Calculated properties

adsorbate-free TiN(100), reaction NH3 → NH2* + H* (dissociative adsorption), 1.16 nm² slab cell; r2SCAN+rVV10 (remark: its electronic state is in doubt); H-N distance at the transition state (a bond that the reaction breaks) 1.47 Å; lower bound on the transition state's imaginary frequency 857 cm-1
suspended 6-cation-layer-thick TiO2 membrane cut parallel to the (101) plane of anatase (I41/amd), 2×1 cell, bare, 1 Si_Ti per 39 Å² cell, dopants in the outermost cation layer; one-shot HSE06 on r2SCAN+rVV10 orbitals and geometries (remark: not checked against measurements; one-shot gaps come out too wide in this compound; the k-mesh can miss a band edge); electron affinity (face near the dopants) 4.46 eV; electron affinity (far face) 4.27 eV; theoretical band gap (counting any surface states) 4.13 eV
Re [P6_3/mmc, hexagonal], stretched along [0001], otherwise unconstrained; r2SCAN (remark: in r2SCAN the structure is unstable, or nearly so, even before it's strained); strain energy (at 15% tensile strain) 447.3 meV/atom; strain energy (at 17.5% tensile strain) 567.3 meV/atom; strain energy (at 20% tensile strain) 691.3 meV/atom; strain energy (at 22.5% tensile strain) 814.8 meV/atom; strain energy (at 25% tensile strain) 934.8 meV/atom
In-Zn-O in the amorphous phase (In:Zn at. ratio 1:5), O atom (bonded to 4 Zn; 3.07 Å from the defect) at interstitial H (charge -1; as a hydroxyl; nearest metals Zn at 2.4 Å, Zn at 2.4 Å, Zn at 2.4 Å, Zn at 2.6 Å and Zn at 2.7 Å); r2SCAN (remark: not checked against measurements; a learned potential made the glass; metals trap two of the electrons, and in HSE06 such forms are almost never as stable as charge +1; includes a lasting rearrangement of the glass; without the cell's charged background, about 0.2 eV higher per unit of positive charge; with the core hole its sign may differ); initial-state O 1s binding-energy shift (relative to its element's mean in the defect-free film) 0.59 eV; initial-state O 1s binding-energy shift (relative to the same atom without the defect) 0.26 eV
H2O2-mediated cleavage of the Ti–N bond in aqueous solution (O–O bond preserved, oxidised titanium nitride surface modelled as a Ti(OH)3-NHTi(OH)3 cluster), microsolvated by 3 extra waters, 1 mol/L etchant, metal binds the entering ligand first; ωB97M-V/C-PCM//B3LYP-D4 (remark: this method missed its lab check; the metal has fewer neighbors than in many solids, so may react far more easily than its film; the metal may hold too few waters; ωB97M-V's barriers on metals are below measured ones; forms with a further bridge, which can be much lower, were left out); Gibbs energy barrier at 25 °C (largest rise from the reactants or any minimum reached first) 23.0 kJ/mol; log10 of the Eyring rate per bond in s⁻¹ (25 °C, 1 mol/L of etchant) 8.8
Ti2N [P4_2/mnm, tetragonal], dissolved Ga, rich limits from the elemental reference phases or the onset of spontaneous vacancy formation, neglecting secondary compound phases; PBEsol on r2SCAN geometries (remark: not checked against measurements); equilibrium activation energy of diffusion as an interstitial, from its most stable site (Ti-rich) 1.28 eV; equilibrium activation energy of diffusion as an interstitial, from its most stable site (N-rich) 2.93 eV
GaN(0001) with 75% of the surface Ga atoms terminated by NH2 and 25% by NH3, after adsorption of 3.8 HF/nm², lateral cell area of 1.05 nm²; r2SCAN+rVV10 (remark: the polar slab has an unscreened field); mean Bader charge before the modification (surface Ga bonded to 1 F of the added atoms) 1.68 e; mean Bader charge after the modification (surface Ga bonded to 1 F of the added atoms) 1.77 e; mean length of the intact back bonds to N before the modification (surface Ga bonded to 1 F of the added atoms) 1.949 Å; mean length of the intact back bonds to N after the modification (surface Ga bonded to 1 F of the added atoms) 1.925 Å
(110) surface of α-PdCl2, top Pd atom (originally bonded to 4 Cl) carrying 2 Br (the surface has 2 Cl fewer), lateral cell area of 1.55 nm²; r2SCAN+rVV10; Bader charge of the Pd atom 0.58 e; total Bader charge of the ligands -0.41 e; outward displacement of the Pd atom 0.09 Å; length of the Pd atom's shortest bond to the surface 2.32 Å; number of the Pd atom's remaining bonds to the surface 2
amorphous In-Ga-Zn-O (In:Ga:Zn = 10:1:1), In atom (bonded to 5 O; 3.85 Å from the defect) at interstitial H (charge -1; as H on metal; nearest metals In at 1.7 Å, In at 2.0 Å, In at 3.1 Å, In at 3.5 Å and Ga at 3.7 Å); LAK on r2SCAN geometries (remark: such values missed their lab check, which had only other elements; a learned potential made the glass; usually not the lowest form at this charge); quadrupole coupling C_Q of ¹¹⁵In -144 MHz
Pt(CH2CHCH2)2 + BH3 → PtH(CH2CHCH2) + BH2CH2CHCH2 (gas-phase ligand exchange); ωB97X-D3(BJ); Pt-H distance (new bond in the first product) 1.61 Å; Pt-H Mayer bond order (new bond in the first product) 0.93; Hirshfeld charge on the Pt in the first product 0.15 e; B-C distance (new bond in the second product) 1.57 Å; B-C Mayer bond order (new bond in the second product) 1.07; Hirshfeld charge on the B in the second product 0.10 e
NbB2 [P6/mmm, hexagonal], vacancy-mediated platinum diffusion, substitutional on the Nb site, paired with V_Nb; RPBE on r2SCAN geometries (remark: not checked against measurements; activation energies built on it missed their lab check); migration barrier (within the (001) plane) 4.86 eV; upper bound on the migration barrier (in all three dimensions) 7.39 eV; top of the highest hop in which the guest moves (above the lowest guest-vacancy pair) 0.51 eV
antiparallel bilayer of H-WTe2 on GaS in AbbA BaB stacking, bottom-up stacking notation, uppercase anions, strained into a commensurate 1×1 cell; optB86b-vdW (remark: not checked against measurements); valence band maximum relative to the vacuum above -4.912 eV; conduction band minimum relative to the vacuum above -3.889 eV
hydroxylated α-cristobalite SiO2(101) with 4.9 single silanols per nm², reaction O-Fe(C5H5)* + H2O → O-Fe(OH)* + CpH (co-reactant's ligand exchange; following O-H* + FeCp2 → O-Fe(C5H5)* + CpH; the grafted Fe is bonded to one O and one OH of the surface), 1.63 nm² slab cell; transition-state theory on rev-vdW-DF2//r2SCAN+rVV10 (remark: r2SCAN+rVV10 missed its lab check on barriers; the products lie above the transition state); log10 of the rate of crossing the barrier in s⁻¹ (from the gas at 1 Torr, per free site, 100 °C) 4.4; log10 of the rate of crossing the barrier in s⁻¹ (from the gas at 1 Torr, per free site, 200 °C) 3.9; log10 of the rate of crossing the barrier in s⁻¹ (from the gas at 1 Torr, per free site, 300 °C) 3.6; log10 of the rate of crossing the barrier in s⁻¹ (from the gas at 1 Torr, per free site, 400 °C) 3.4; log10 of the rate constant of crossing the barrier in s⁻¹ (from an intermediate, 100 °C) 4.1; log10 of the rate constant of crossing the barrier in s⁻¹ (from an intermediate, 200 °C) 5.9
Langmuir–Hinshelwood step MoI4* + Zn* → MoI3* + ZnI* on the (110) surface of Mo precovered with 14.3 Zn per nm², simulation cell of 1.12 nm² in the surface plane; r2SCAN+rVV10//rev-vdW-DF2 (remark: the same calculation in rev-vdW-DF2 missed its lab check on clean surfaces' barriers; the path's real top is probably higher; only an estimate, as no saddle converged); activation barrier from the separately adsorbed reactants 0.19 eV
gas-phase oxidative addition Ru(C2H5)Cp(CO) + PH3 → RuH(C2H5)(PH2)Cp(CO); transition-state theory with Eckart tunneling on PW6B95-D3(BJ)//ωB97X-D3(BJ) (remark: the same calculation in ωB97M-V missed its lab check on rates; overstated, as the saddle lies below the reactants; may be far slower at low pressure); log10 of the rate constant in cm³ molecule⁻¹ s⁻¹ (100 °C, high-pressure limit) -14.5; log10 of the rate constant in cm³ molecule⁻¹ s⁻¹ (200 °C, high-pressure limit) -14.3; log10 of the rate constant in cm³ molecule⁻¹ s⁻¹ (300 °C, high-pressure limit) -14.2; log10 of the rate constant in cm³ molecule⁻¹ s⁻¹ (400 °C, high-pressure limit) -14.0
the reaction (CH3)3CNH2* → CH3C(CH2)(CH3)NH2* + H* on Ru(0001) precovered with 2.0 CH2CHCHCH2 per nm², 1.02 nm² cell; RPBE//rev-vdW-DF2; energy of the transition state less that on the clean surface, both relative to the gas 0.77 eV
layered hexagonal (held flat) Al0.67Sc0.33N with Hf on 2.08% of the cation sites and C on 2.08% of the anion sites, stress-free, one quasi-random Al31Sc16HfCN47 cell; HSE06 on r2SCAN+rVV10 geometries (remark: this method missed its lab check); theoretical band gap (counting any defect levels) 2.37 eV
amorphous Ga-Zn oxide (Ga:Zn = 1:1), Ga atom (neighbours O at 1.81, 1.91, 1.92, 2.02 and 2.02 Å; nearest metal Zn at 2.82 Å), defect-free, quenched sample 3; r2SCAN ΔSCF (remark: not checked against measurements; a learned potential made the glass); core-level Ga 2p binding-energy shift (relative to its element's mean in the defect-free film) -0.10 eV
amorphous In-Ga-Zn-O (In:Ga:Zn = 1:3:6), O atom (of a hydroxyl; neighbours Zn at 1.94 Å (which has 4 O), Zn at 1.99 Å (5 O), Zn at 2.07 Å (5 O); H at 0.991 Å; 0.99 Å from the defect) at interstitial H (charge +1; as a hydroxyl; nearest metals Zn at 2.3 Å, Zn at 2.4 Å, Zn at 2.5 Å, Ga at 2.8 Å and Zn at 2.8 Å); r2SCAN ΔSCF (remark: a learned potential made the glass; without the cell's charged background, about 0.2 eV higher per unit of positive charge); core-level O 1s binding-energy shift (relative to its element's mean in the defect-free film) 1.63 eV
theta-Al2O3, nitrogen-on-oxygen substitution adjacent to the aluminum vacancy, charge +1, spin 1/2, on the Al site with 4 O at a mean 1.77 Å and the O site with 3 Al at a mean 1.83 Å, about C1 symmetry, nucleus: Al with 6 O at 1.85 to 2.00 Å, part of the defect, 2.73 Å from the atom with the most spin; HSE06 (remark: the isotropic part lacks core polarization); isotropic ²⁷Al hyperfine coupling a -0.24 MHz; axial ²⁷Al hyperfine coupling b (A∥ = a + 2b) 0.75 MHz
COOH coadsorbed with acac on Rh(211) (acac preadsorbed at 1.7 nm⁻²), 1.78 nm² cell, acac: acetylacetonate; rev-vdW-DF2; net Bader charge on the adsorbate -0.24 e; work function change on adsorption 0.14 eV; highest harmonic wavenumber of the adsorbate 3042 cm-1
Ag_i in amorphous LaAlO3, charge state +1, averaged over cells; HSE06 on r2SCAN geometries (remark: not checked against measurements; a learned potential made the glass); barrier to migrate 10 Å from its lowest site 2.01 eV
an As vacancy near the interface of pseudomorphic In0.5Al0.5As on In0.5Ga0.5As(001), 9.5 Å into the In0.5Ga0.5As from interface 2, at a site bonded to 2 Ga + 2 In; HISS (remark: one site in one model; not converged with the cell's size; the same calculation in HSE06 missed its lab check); effective correlation energy U (charge 0) -0.04 eV; effective correlation energy U (charge -1) 0.47 eV
In-Ga-O in the amorphous phase (In:Ga at. ratio 2:1), O atom (neighbours Ga at 1.85 Å (which has 4 O), Ga at 1.86 Å (4 O), In at 2.21 Å (4 O)), melt-quench model no. 1, without defects, 1 eV smearing, energy calibration from the experimental ZnO peak position; r2SCAN with half a core hole (remark: not checked against measurements; a learned potential made the glass); peak cross-section of the O K-edge absorption (1st of 3 peaks) 1.21 Mb; peak cross-section of the O K-edge absorption (2nd of 3 peaks) 1.16 Mb; peak cross-section of the O K-edge absorption (3rd of 3 peaks) 0.46 Mb